According to r2SCAN+rVV10, initially bare rutile GeO2(110), after replacing 2.8 O per nm² by S (1.07 nm² surface cell) (remark: sensitive to the slab's thickness) has a valence band edge of the top half of the slab, referenced to the vacuum level of -7.12 eV and a vacuum-referenced CBM projected on the upper half of the slab of -5.88 eV.
According to HSE06//r2SCAN+rVV10, tetragonal SrTiO<sub>3</sub>(001) (SrO termination), clean at the outset, carrying 2.5 adsorbed HBr per nm² (1.21 nm² surface cell) has a valence band edge of the top half of the slab, referenced to the vacuum level of -7.68 eV and a vacuum-referenced CBM projected on the upper half of the slab of -4.15 eV.
At the r2SCAN+rVV10 level, the dimer-reconstructed Ge(100)-(2×1) surface, each dimer atom capped by one H, after uptake of 0.8 HF nm⁻² (1.28 nm² surface cell) (remark: a rebuilt layer, which a real surface needn't reach; this method missed its lab check on level shifts) shows a valence band edge of the top half of the slab, referenced to the vacuum level of -5.21 eV and a vacuum-referenced CBM projected on the upper half of the slab of -3.67 eV.
At the HSE06//r2SCAN+rVV10 level, restructured low-cristobalite SiO<sub>2</sub>(101) carrying NH<sub>2</sub>, after uptake of 1.2 HCl nm⁻² (1.63 nm² surface cell) (remark: the surface is metastable, as it has a lower form) shows a valence band edge of the top half of the slab, referenced to the vacuum level of -6.50 eV and a vacuum-referenced CBM projected on the upper half of the slab of -1.19 eV.
At the r2SCAN+rVV10 level, bare monoclinic WO3(001) (1.08 nm² cell) shows a valence band edge of the top half of the slab, referenced to the vacuum level of -8.25 eV and a vacuum-referenced CBM projected on the upper half of the slab of -6.83 eV.